Relaxed structures from a DFT study of Sr on Al's site in InAlP2 (P-4m2)

They can include metastable forms and reference structures, such as a clean host or a free molecule. Learned potentials proposed many of the starting structures, and made any amorphous part.

A periodic cell (Al11In12P24Sr, charge +1, net moment 2 μB), relaxed in HSE06 with forces of up to 0.10 eV/Å left:
48
Lattice="-4.0164 -8.0328 -5.6938 4.0164 -8.0328 5.6938 -8.0328 4.0164 5.6938" pbc="T T T"
Al -6.216 -6.052 -2.849
Sr -2.313 -5.8 -2.837
P -2.056 -12.083 -1.595
P -5.976 -4.05 -1.596
P -5.989 -8.027 -1.545
P -1.981 -8.25 -1.407
P -1.97 -3.471 -1.173
In -4.003 -8.09 0.044
In -8.001 -8.028 -0.001
In -7.965 -4.018 -0.003
In -4.102 -3.979 0.103
P -0.594 -14.061 1.108
P -7.989 -6.027 1.538
P -3.987 -6.039 1.536
P 0.027 -6.047 1.53
P -7.847 -2.005 1.457
P -4.035 -10.08 1.584
P 0.014 -10.084 1.552
P 0.067 -1.96 1.602
P -3.964 -1.948 1.584
Al -2.005 -10.054 2.831
Al -5.992 -6.022 2.84
Al -1.975 -6.006 2.822
Al -5.979 -1.998 2.842
Al -6.038 -10.053 2.859
Al -9.972 -6.051 2.861
Al -1.96 -1.997 2.854
P -5.976 -8.035 4.131
P -1.974 -8.024 4.077
P 1.974 -7.993 4.12
P -5.997 -4.015 4.129
P -1.991 -4.009 4.121
P -5.997 0.008 4.145
P -5.981 -12.054 4.151
In -8.038 -7.92 5.549
In -8.023 3.896 5.59
In -3.938 -8.05 5.657
In -0.024 -8.032 5.677
In -7.977 -4.049 5.697
In -3.997 -4.014 5.665
In -0.013 -4.004 5.687
In -7.889 0.027 5.792
P -4.022 -6.029 7.197
P -0.127 -6.022 7.201
P -3.992 -2.016 7.216
Al -2.068 -6.023 8.549
Al -6.008 -5.912 8.467
Al -5.993 -2.006 8.498

A periodic cell (Al11In12P24Sr, charge +1), relaxed in DD-RSH-CAM with forces of up to 0.10 eV/Å left:
48
Lattice="-4.0164 -8.0328 -5.6938 4.0164 -8.0328 5.6938 -8.0328 4.0164 5.6938" pbc="T T T"
Al -6.07 -6.026 -2.947
Sr -1.94 -6.02 -2.164
P -1.998 -12.143 -1.552
P -6.027 -8.018 -1.601
P -6.046 -4.04 -1.618
P -1.995 -8.667 -1.205
P -2.023 -3.374 -1.212
In 0.002 -15.983 0.005
In -8.026 -3.969 -0.022
In -4.158 -3.922 0.042
In -4.125 -8.118 0.052
P -0.004 -6.026 1.444
P -7.996 -6.02 1.487
P -3.993 -6.018 1.481
P -7.931 -1.995 1.5
P -0.05 -14.04 1.573
P -4.046 -10.117 1.589
P 0.019 -10.124 1.574
P -3.958 -1.925 1.575
P 0.053 -1.911 1.593
Al -2.009 -10.037 2.841
Al -9.971 -6.188 2.769
Al -6.013 -6.042 2.806
Al -1.986 -6.021 2.782
Al -5.998 -1.985 2.776
Al -1.959 -2.012 2.843
Al -6.064 -10.051 2.858
P -6.041 -12.041 4.146
P -6.003 -8.03 4.113
P -2.007 -8.007 4.072
P -5.995 -4.012 4.062
P -1.985 -4.03 4.085
P -6.033 0.014 4.095
P 2.004 -7.938 4.152
In -3.995 -4.012 5.627
In -4.017 0.001 5.64
In -8.001 -8.098 5.673
In -3.989 -8.056 5.667
In -0.032 -7.999 5.656
In -7.893 -4.123 5.721
In -0.004 -4.043 5.665
In -7.935 0.118 5.745
P -4.016 -6.009 7.182
P -0.08 -6.022 7.233
P -4.005 -2.01 7.181
Al -6.014 -2.012 8.447
Al -2.06 -5.993 8.533
Al -5.994 -5.857 8.453

A periodic cell (Al11In12P24Sr, net moment 1 μB), relaxed in DD-RSH-CAM with forces of up to 0.10 eV/Å left:
48
Lattice="-4.0164 -8.0328 -5.6938 4.0164 -8.0328 5.6938 -8.0328 4.0164 5.6938" pbc="T T T"
Al -6.09 -6.029 -2.945
Sr -1.972 -6.03 -2.382
P -2.014 -12.123 -1.587
P -6.017 -8.011 -1.586
P -6.02 -4.049 -1.615
P -1.988 -8.59 -1.204
P -2.01 -3.468 -1.227
In -8.006 -3.993 -0.038
In -4.106 -8.105 0.071
In -4.127 -3.926 0.058
P -7.849 -1.996 1.447
P -0.14 -14.047 1.479
P -8.003 -6.015 1.509
P -4.001 -6.013 1.508
P 0.006 -6.021 1.475
P -4.051 -10.104 1.6
P 0.019 -10.117 1.577
P -3.947 -1.934 1.591
P 0.065 -1.922 1.591
Al -2.006 -10.043 2.842
Al -9.983 -6.148 2.81
Al -6.013 -6.033 2.822
Al -1.982 -6.012 2.793
Al -5.968 -1.976 2.798
Al -6.059 -10.059 2.867
Al -1.943 -2.002 2.85
P -6.014 -8.031 4.121
P -1.993 -8.005 4.073
P 1.99 -7.955 4.108
P -5.999 -4.005 4.087
P -1.984 -4.022 4.103
P -6.03 0.018 4.117
P -6.042 -12.053 4.155
In -3.994 -4.014 5.648
In -8.041 -8.063 5.654
In -3.98 -8.038 5.651
In -0.011 -8.014 5.661
In 3.983 -7.992 5.671
In -7.907 -4.102 5.748
In 0.01 -4.029 5.673
In -4.007 0.008 5.655
In -7.943 0.099 5.76
P -4.033 -6.018 7.198
P -0.094 -6.023 7.225
P -4.005 -2.007 7.196
Al -2.064 -6.002 8.531
Al -6.013 -5.896 8.496
Al -6.016 -2.008 8.474

A periodic cell (Al11In12P24Sr, net moment 1 μB), relaxed in DD-RSH-CAM:
48
Lattice="-4.0164 -8.0328 -5.6938 4.0164 -8.0328 5.6938 -8.0328 4.0164 5.6938" pbc="T T T"
Sr -2.288 -6.06 -3.129
Al -6.233 -6.043 -2.824
P -2.071 -12.084 -1.602
P -5.957 -4.05 -1.58
P -5.979 -8.019 -1.524
P -1.969 -8.264 -1.376
P -1.969 -3.82 -1.412
In -4.028 -12.037 0.018
In -7.991 -8.015 0.035
In -7.921 -4.031 0.013
In -3.985 -8.066 0.073
In -3.979 -3.968 0.053
P -0.72 -14.057 1.055
P 0.027 -6.014 1.539
P -7.721 -2.004 1.45
P -4.041 -10.072 1.612
P 0.015 -10.07 1.587
P -7.98 -6.02 1.593
P -3.984 -6.013 1.564
P -3.927 -1.974 1.604
P 0.068 -1.98 1.602
Al -2.007 -10.06 2.849
Al -1.967 -6.007 2.832
Al -6.031 -10.052 2.898
Al 1.999 -10.025 2.885
Al -9.989 -6.05 2.889
Al -5.97 -6.011 2.877
Al -5.905 -1.988 2.885
Al -1.939 -1.988 2.872
P -1.973 -8.02 4.09
P 1.94 -8.005 4.092
P -1.991 -4.008 4.138
P -5.981 -12.048 4.194
P -5.972 -8.033 4.171
P -5.981 -4.007 4.167
P -5.987 0.01 4.188
In -8.068 -7.892 5.568
In -3.919 -8.017 5.7
In -0.02 -8.046 5.709
In -7.976 -4.036 5.734
In -3.982 -4.017 5.715
In -7.991 0.034 5.732
P -0.148 -6.022 7.236
P -4.042 -6.017 7.269
P -3.987 -2.005 7.262
Al -6.011 -2.012 8.511
Al -2.075 -6.028 8.591
In -4.064 -4.158 11.275

A periodic cell (Al11In12P24Sr, charge +1, net moment 2 μB), relaxed in DD-RSH-CAM with forces of up to 0.11 eV/Å left:
48
Lattice="-4.0164 -8.0328 -5.6938 4.0164 -8.0328 5.6938 -8.0328 4.0164 5.6938" pbc="T T T"
Al -6.22 -6.048 -2.853
Sr -2.346 -5.804 -2.817
P -2.053 -12.084 -1.604
P -5.985 -8.024 -1.555
P -5.977 -4.048 -1.598
P -1.977 -8.258 -1.411
P -1.965 -3.47 -1.179
In -4.004 -8.091 0.044
In -7.998 -8.028 -0.006
In -7.968 -4.013 0.002
In -4.101 -3.976 0.102
P -0.597 -14.06 1.11
P 0.029 -6.05 1.538
P -7.984 -6.029 1.543
P -3.983 -6.039 1.541
P -7.867 -2.005 1.482
P -4.033 -10.083 1.59
P 0.015 -10.086 1.559
P 0.068 -1.96 1.607
P -3.966 -1.945 1.59
Al -2.004 -10.052 2.83
Al -5.988 -6.023 2.839
Al -1.973 -6.008 2.823
Al -5.983 -1.997 2.842
Al -6.038 -10.053 2.857
Al -9.969 -6.055 2.855
Al -1.96 -1.996 2.85
P -5.979 -12.052 4.145
P -5.972 -8.035 4.124
P -1.977 -8.026 4.075
P 1.978 -7.992 4.112
P -5.995 -4.015 4.121
P -1.988 -4.007 4.112
P -5.995 0.01 4.138
In -8.035 -7.917 5.546
In -8.021 3.895 5.59
In -3.943 -8.054 5.665
In -0.021 -8.03 5.674
In -7.971 -4.049 5.697
In -3.993 -4.013 5.661
In -0.009 -4.005 5.684
In -7.886 0.024 5.793
P -4.024 -6.026 7.202
P -0.131 -6.022 7.206
P -3.99 -2.016 7.22
Al -2.072 -6.02 8.548
Al -6.008 -5.912 8.465
Al -5.989 -2.006 8.497

A periodic cell (Al11In12P24Sr, charge -1), relaxed in DD-RSH-CAM:
48
Lattice="-4.0164 -8.0328 -5.6938 4.0164 -8.0328 5.6938 -8.0328 4.0164 5.6938" pbc="T T T"
Al -6.134 -6.052 -2.912
Al -1.98 -10.093 -2.803
P -2.055 -12.099 -1.611
P -5.997 -4.066 -1.609
P -6.011 -8.017 -1.542
P -1.994 -8.373 -1.296
P -2.002 -3.68 -1.311
In -0.074 -12.038 -0.061
In -7.978 -4.042 -0.053
In -8.025 -8.017 0.003
In -4.044 -8.08 0.073
In -4.063 -3.953 0.053
In 0.038 -3.938 0.069
P -0.342 -14.074 1.333
P -7.646 -1.999 1.325
P -4.011 -6.014 1.549
P 0.01 -6.014 1.511
P -4.063 -10.087 1.609
P 0.005 -10.107 1.577
P -8.023 -6.012 1.562
P -3.926 -1.964 1.607
P 0.066 -1.945 1.604
Al -2.016 -10.064 2.84
Al -6.013 -6.017 2.847
Al -1.979 -6.009 2.806
Sr -10.018 -2.015 2.85
Al -5.915 -1.98 2.846
Al -6.054 -10.061 2.888
Al 1.976 -9.994 2.872
Al -1.935 -1.993 2.871
P -6.039 -8.028 4.144
P -1.979 -8.011 4.068
P 1.95 -7.993 4.073
P -6.025 -4.005 4.136
P -1.991 -4.02 4.13
P -6.048 -12.062 4.172
P -6.031 0.016 4.157
In 3.927 -8.07 5.632
In -3.965 -8.001 5.629
In -0.012 -8.037 5.686
In -4.007 -4.012 5.682
In 0.007 -4.027 5.7
In -7.984 -4.078 5.758
P -4.072 -6.024 7.231
P -0.13 -6.036 7.249
P -4.013 -2.005 7.239
Al -2.092 -6.02 8.549
Al -6.036 -2.011 8.506
